DFT results

Cd2Fe2O5 in Ima2
functional: r2SCAN+rVV10
computed VBM–CBM gap: 0.74 eV

As4GeTe7 in P-1
functional: rev-vdW-DF2
formation enthalpy: 0.02 eV/atom

CoZnH3 in Pm-3m
functional: r2SCAN linear response, Monte Carlo
Néel point calculated by the linear-response method: 808 K

CaGa2P2 in P6_3/mmc
functional: DFT-r2SCAN
mean atomic volume: 20.9 Å3/atom

MnO5V2 in Cmcm
functional: r2SCAN+U
ferromagnetic stabilization energy relative to the lowest competing magnetic order: -12 meV per magnetic atom

Rh2NbSb in I4/mmm
functional: DFT-r2SCAN
bulk modulus B0: 210 GPa

SnS in I41md
functional: DFT-PBE
magnetic moment: 0.00 μ_B/atom

Li2O4Te in P4_122
functional: DFT-r2SCAN
computed VBM–CBM gap: 3.26 eV